DFT-r2SCAN gives Pb2IrO6 [P42/mnm] a computed band gap of 0.00 eV.
DFT-HSE06 gives K6W2O9 [Fm-3m] a computed band gap of 1.87 eV.